DFT results

clean (0001) facet of α-phase Al2O3, ordered monolayer of the phosphonic acid C12H24F3O3P (R-PO(OH)2 → RPO3H* + H*, R = 12,12,12-trifluorododecyl, H* on a surface anion) by rev-vdW-DF2 (remark: not checked against measurements; a small difference, which magnifies errors; at one density or more, includes a rearrangement of the surface; at one density or more, protons moved, so the layer isn't quite the equation's product) → differential reaction energy per molecule from 3.41 to 3.83 molecules/nm² (negative = favorable) -2.9 eV
hydroxylated α-cristobalite SiO2(101) with 4.9 OH/nm² as single silanols, ordered monolayer of the silanetriol C12H28O3Si (O-H* + R-Si(OH)3 → O-Si(OH)2R* + H2O, R = dodecyl) by optB88-vdW on rev-vdW-DF2 geometries (remark: not checked against measurements; the silanes aren't cross-linked; a small difference, which magnifies errors) → differential reaction energy per molecule from 2.45 to 4.90 molecules/nm² (negative = favorable) -2.2 eV